- gas-phase dissociation SeMe(OSiMe3)⁺ → SeMe + OSiMe3⁺ (rearranged): ωB97M-V//ωB97X-D3(BJ) (remark: not checked against measurements) dissociation energy (T = 0 K) 1.00 eV
- reaction Cr(CO)<sub>5</sub>(NH<sub>3</sub>)⁺(g) → Cr(CO)<sub>5</sub>⁺(g) + NH<sub>3</sub>(g): ωB97M-V//ωB97X-D3(BJ) (remark: not checked against measurements; far from the other functionals; the double hybrid and the other functionals disagree; a ground state's spin is unsure) dissociation energy (T = 0 K) 1.79 eV
- gas-phase dissociation NbO(OH)(OiPr)2⁺ → NbO(OiPr)2⁺ + OH: ωB97M-V//ωB97X-D3(BJ) (remark: not checked against measurements) dissociation energy (T = 0 K) 2.67 eV
- gas-phase dissociation GaMe2(PH3)⁻ (in loosely held pieces) → GaMe(PH3) + CH3⁻: ωB97M-V//ωB97X-D3(BJ) (remark: not checked against measurements) dissociation energy (T = 0 K) 2.33 eV
- gas-phase dissociation Ge(NMe2)2⁺ → Ge(NMe2) + NMe2⁺ (rearranged): ωB97M-V//ωB97X-D3(BJ) (remark: not checked against measurements) dissociation energy (T = 0 K) 1.28 eV
- gas-phase dissociation Si(OMe)3(Me-amd)⁺ → Si(OMe)3 + Me-amd⁺ (rearranged), Me-amd: N,N'-dimethylacetamidinato: ωB97M-V//ωB97X-D3(BJ) (remark: not checked against measurements) dissociation energy (T = 0 K) 5.13 eV
- the gas-phase dissociation CoCp(CO)(py)⁺ → CoCp(py) + CO⁺, py: pyridine: ωB97M-V//ωB97X-D3(BJ) (remark: not checked against measurements; the double hybrid and the other functionals disagree) dissociation energy (T = 0 K) 9.72 eV
- gas-phase dissociation Ti(CH2Ph)Cl3⁻ → TiCl3⁻ + CH2Ph: ωB97M-V//ωB97X-D3(BJ) (remark: not checked against measurements) dissociation energy (T = 0 K) 2.13 eV
- the gas-phase dissociation Hf(NMe2)3(SMe)⁻ → Hf(NMe2)3 + SMe⁻: ωB97M-V//ωB97X-D3(BJ) (remark: not checked against measurements; the ion is at best metastable) dissociation energy (T = 0 K) 1.96 eV
- the gas-phase dissociation NbF5(NHMe2)⁺ (in loosely held pieces) → NbF4(NHMe2)⁺ + F: ωB97M-V//ωB97X-D3(BJ) (remark: not checked against measurements) dissociation energy (T = 0 K) 3.27 eV